crystal	symmetry	system	functional	net unpaired spin on all hafnium atoms combined [electrons]	net unpaired spin on all lanthanum atoms combined [electrons]	net unpaired spin on all oxygen atoms combined [electrons]	net unpaired spin on all silicon atoms combined [electrons]
HfSiO4	I41/amd	La on Hf's site next to Si on Hf's site, charge -2, spin 1/2, about C1 symmetry	r2SCAN on HSE06 geometries	0.01	0.00	0.34	0.64